Zr3Ti2N5 (C2/m); optPBE-vdW; density of states within about 0.4 eV of the Fermi energy: 0.392 states/eV per atom
rhombohedral Y$_{8}$SbTe$_{4}$Se$_{3}$ (R$\bar{3}$m), S-for-Te substitution (S$_\text{Te}$) (site 1 of 2), sublattice concentration 1/8; DFT-HSE06; density of states within about 0.4 eV of the Fermi energy: 0.373 states/eV per atom
hexagonal Y$_{3}$Rh$_{3}$In$_{2}$ (P6$_{3}$/mcm); DFT-HSE06; density of states within about 0.4 eV of the Fermi energy: 0.507 states/eV per atom
orthorhombic Y$_{3}$Ir$_{2}$Pd (Cmmm); DFT-r2SCAN; density of states within about 0.4 eV of the Fermi energy: 0.409 states/eV per atom
Sc5Rh6Ga (Immm), neutral Sc vacancy (site 2 of 3), 24-atom cell; DFT-r2SCAN; density of states within about 0.4 eV of the Fermi energy: 0.323 states/eV per atom
rhombohedral La$_{4}$AsTe$_{3}$ (R$\bar{3}$m), neutral Te vacancy defect (Vac$_\text{Te}$) (site 2 of 2), calculated in a cell of 32 atoms; DFT-r2SCAN; density of states within about 0.4 eV of the Fermi energy: 0.592 states/eV per atom
rhombohedral MgCu$_{9}$Sn$_{2}$ (R$\bar{3}$m), Zn-for-Cu substitution (Zn$_\text{Cu}$) (site 1 of 3), 11.1% Zn doping; DFT-PBEsol; density of states within about 0.4 eV of the Fermi energy: 0.312 states/eV per atom
tetragonal RuIr$_{2}$Co (I$\bar{4}$m2); DFT-PBEsol; density of states within about 0.4 eV of the Fermi energy: 1.239 states/eV per atom
tetragonal ordered Sr$_{0.5}$Ca$_{0.5}$IrSi (P4mm), neutral Si vacancy defect (Vac$_\text{Si}$) (site 1 of 2), calculated in a cell of 24 atoms; r²SCAN-L; density of states within about 0.4 eV of the Fermi energy: 0.500 states/eV per atom
monoclinic Ba$_{3}$ZnInGe$_{2}$ (C2/c); DFT-r2SCAN; density of states within about 0.4 eV of the Fermi energy: 0.523 states/eV per atom; mixing energy relative to Ba$_{3}$Zn$_{2}$Ge$_{2}$ and Ba$_{3}$In$_{2}$Ge$_{2}$ in the Immm structure: 0.415 meV atom⁻¹
tetragonal MgY$_{4}$Rh$_{5}$ (P4/mmm), Hf-for-Y substitution (Hf$_\text{Y}$) (14-fold site), sublattice concentration 1/16; DFT-r2SCAN; density of states within about 0.4 eV of the Fermi energy: 0.409 states/eV per atom
tetragonal Si$_{2}$C (I$\bar{4}$m2), Ga-for-Si substitution (Ga$_\text{Si}$) (next to 4 C), sublattice concentration 1/20; TM; density of states within about 0.4 eV of the Fermi energy: 0.161 states/eV per atom